[PBEsol ΔSCF on r2SCAN+rVV10 geometries] Cl–Si(100)(2×1) with one Si–Cl bond per dimer atom, surface Si atom (bonded to 4 Si; 3.2 Å below the surface's top heavy atom; one of 8 alike): core-level Si 2p3/2 binding energy (from the vacuum level, calibrated to one measured line) = 104.94 eV, core-level Si 2p3/2 binding-energy shift (relative to the substrate's own line) = -0.07 eV